| Crystal | Symmetry | Functional | Remark | Formation energy from the elements [eV/atom] |
|---|---|---|---|---|
| In3GaSe4 | Cm | LDA | doubtful: it includes the strain energy of another functional's geometry | -0.47 |
| orthorhombic In₈Sb₇As | Fmm2, no. 42 | PBEsol | - | -0.09 |
| SrCaBa2Zr4O12 | I4/mmm | LDA | doubtful: it includes the strain energy of another functional's geometry | -3.75 |
| FePTe3 | C2/m | optB88-vdW | doubtful: it includes the strain energy of another functional's geometry | 0.12 |
| orthorhombic MoPt₂ | Immm, no. 71 | PET-MAD-S 1.6 (machine-learned potential) | - | -0.38 |
| tetragonal Ga₂AlPAs₂ | I4̄m2, no. 119 | PET-OMat-S (machine-learned potential) | - | -0.40 |
| hexagonal SrLa | P6̄m2, no. 187 | PBE | doubtful: it includes the strain energy of another functional's geometry | 0.16 |
| W3Ge2Si4 | C2/m | rev-vdW-DF2 | - | -0.06 |
| ScInAl2N4 | P3m1 | PET-OMat-S+D3(BJ) (machine-learned potential) | - | -1.13 |
| LaYNb2O8 | C2 | PBE | - | -3.22 |
| trigonal Nb₂Mo₃W | P3m1, no. 156 | PET-MAD-S 1.6 (machine-learned potential) | - | -0.04 |
| orthorhombic Hg₈SSeTe₆ | Pmm2, no. 25 | AM05 | doubtful: it includes the strain energy of another functional's geometry | -0.17 |
| Ag3Cu3Sn2 | Pm | PBEsol | - | 0.01 |
| Li2TaNbO6 | R3 | PBE | doubtful: it includes the strain energy of another functional's geometry | -2.67 |
| orthorhombic PdPtGeSi | Pmn2₁, no. 31 | vdW-DF-cx | doubtful: it includes the strain energy of another functional's geometry | -0.50 |
| HfZrSnSe6 | P312 | PET-OMat-S+D3(BJ) (machine-learned potential) | - | -0.96 |